DFT results

At the ωB97X-D3(BJ) level, the transition state of the gas-phase abstraction Ir(EtCp)(CO)2 + CH3 → Ir(cyclo[C(CH2CH2)CHCHCHCH])(CO)2 + CH4 (on the S = 1/2 spin surface) shows an imaginary-mode wavenumber (magnitude) of 1850 cm-1, an overall charge on the first reactant's atoms by Hirshfeld (stockholder) partitioning of 0.03 e and a net spin population on the first reactant fragment of 0.50.

At the DFT-r2SCAN level, a Zn atom (bonded to 4 O; 2.52 Å from the defect) at interstitial H (charge +1; as a hydroxyl; nearest metals Zn at 2.5 Å, Zn at 2.5 Å, Zn at 2.6 Å, Zn at 2.8 Å and Zn at 2.9 Å) in amorphous ternary oxide containing gallium and zinc in a mole ratio of 1 to 5 (remark: not checked against measurements; a learned potential made the glass; includes a lasting rearrangement of the glass; without the cell's charged background, about 0.2 eV higher per unit of positive charge; with the core hole its sign may differ) shows a Zn 1s binding energy shift in the initial-state approximation, relative to the Zn mean in the pristine film of 0.27 eV and an initial-state Zn 1s core-level binding energy shift relative to the same atom in the defect-free structure of 0.14 eV.

According to DFT-r2SCAN, Pd_Zr in baddeleyite (zirconium dioxide) (total magnetic moment 1 μB for q = -3 and 0 μB for q = -4) (remark: it has rearranged away from the named sites; this method missed its lab check) has a (3−/4−) CTL above the VBM of 3.69 eV and a (3−/4−) CTL below the CBM of 0.46 eV.

According to r2SCAN+rVV10, a free-standing (10-10) film of 6 cation layers cut from wurtzite (P63mc) ZnO (2×1 cell, bare, doped with 1 In for Zn and 1 N for O per 34 Å² cell, dopants in the outermost cation layer) (remark: this method missed its lab check) has an In segregation energy relative to the film centre, negative when favourable of -0.521 eV per In.

According to harmonic transition-state theory on RPBE//rev-vdW-DF2, the loss of one H atom from adsorbed C2H6 to the Ir(100) surface, leaving C2H5* and H* (remark: the reactant is unbound in this method, so this means little) has a lg(k_fwd/s⁻¹) at 200 °C of 7.1, a lg(k_fwd/s⁻¹) at 300 °C of 7.9 and a lg(k_fwd/s⁻¹) at 400 °C of 8.4.

At the DFT-r2SCAN level, a Zn atom (neighbours O at 1.92, 2.02 and 2.19 Å; nearest metal Zn at 2.78 Å; 2.73 Å from the defect) with the most spin in its sphere at an O vacancy holding one H (charge 0; as H on metal; the missing O was bonded to 1 Ga and 3 Zn; nearest metals Zn at 1.7 Å, Zn at 2.0 Å, Ga at 2.2 Å, Zn at 2.7 Å and Zn at 3.0 Å) in amorphous ternary oxide containing gallium and zinc in a mole ratio of 1 to 1 (remark: not checked against measurements; a learned potential made the glass; it may ionize in a larger cell; the isotropic part lacks core polarization; this form is never the stable one in HSE06) shows an isotropic part of the ⁶⁷Zn hyperfine interaction of 382 MHz, a principal ⁶⁷Zn hyperfine coupling constant of smallest magnitude of 371 MHz, a principal value of A(⁶⁷Zn) with the second-largest magnitude of 374 MHz and a ⁶⁷Zn hyperfine principal value (largest in magnitude) of 399 MHz.

At the HISS level, interstitial O atom in the vicinity of the a-Al2O3/a-SiO2 interface (5.5 Å inside a-Al2O3 from interface 2, coordinated by 1 O (q = +2) or 2 Al (q = -2)) (remark: one site in one model; includes a wider rearrangement of the stack; the defect moves or rebonds away from this site; not converged with the cell's size; its depth differs with its charge; the same calculation in HSE06 missed its lab check) shows an E(0/-2) − E_V, with E_V of amorphous Al2O3 of 2.97 eV.

At the RPBE ΔSCF on r2SCAN+rVV10 geometries level, a C atom (in C6H14NSi; bonded to H, N and 2 C; one of 2 alike) of reacted SiH3(NiPr2) (split into C6H14NSi (on Pt) and 3 × H (on Pt)) on bare (111)-oriented platinum surface (0.94 nm⁻² coverage) (remark: not checked against measurements; other products may be lower; a charge-transfer final state, so the main line may lie higher) shows a core-level C 1s binding-energy shift (relative to C bonded to H, N and 2 C in gaseous SiH3(NiPr2), after adding the adsorbate-free surface's work function) of -0.06 eV.

At the B3LYP-D4/C-PCM level, the fourth transition state in the aqueous cleavage of the Si-O bond of Si-OH at a corner of the cage Si4O6, whose other corners bear H (a cluster model of SiO2) by water (helped by H3PO4) (3 further explicit waters, etchant at 1 mol/L, associative path; at this point: Si-O breaks) shows a silicon–oxygen separation along the bond to the leaving group of 2.480 Å and an abs(ν_imag) of 95 cm-1.

At the DFT-r2SCAN level, the O_i–Bi_Ge center in germanium (Ge) (total magnetic moment 1 μB for q = 0 and 0 μB for q = -1) (remark: one charge is never the lowest (negative U); the pair isn't bound at some charges) shows a configuration-coordinate difference ΔQ between the q = 0 and q = -1 equilibrium geometries of 4.67 amu^½ Å and a maximum atomic displacement between charge states 0 and -1 of 0.43 Å.

According to HSE06 ΔSCF on r2SCAN geometries, the metal atom (of those within 4 Å) whose 1s level changes most at an O vacancy (charge +2) in amorphous ternary oxide containing gallium and zinc in a mole ratio of 5 to 1 (remark: not checked against measurements; a learned potential made the glass; some sites include a lasting rearrangement of the glass) has a 1σ scatter in ΔE_B(Ga 2p) over 28 sites where the atom is Ga of 0.34 eV.

At the r2SCAN on r2SCAN+rVV10 geometries level, a C atom (bonded to 3 H and N; one of 2 alike) of intact adsorbed AlH3(NEtMe2) on hydroxylated (0001) surface of α-Al2O3 with a bridging OH density of 15.3 nm⁻² (0.73 nm⁻² coverage) shows a C Bader charge (ground state) of 0.29 e, a final-state partial charge on C from Bader analysis, including the charge of the core hole of -0.79 e and a change in adsorbate Bader electron population from the ground state to the core-hole state (overestimates electron transfer) of 0.08.